When TaW<sub>3</sub>S<sub>2</sub>Se<sub>6</sub> in #25 is calculated with DFT-LDA, the mean density of states in a window of roughly ±0.4 eV centred on E<sub>F</sub> is 0.319 states/eV per atom.

We ran r2SCAN meta-GGA on the (110) facet of Ti-Mo compound TiMo<sub>3</sub> in #225 (11.0 Å slab) and found that its theoretical band gap E<sub>g</sub> is 0.00 eV.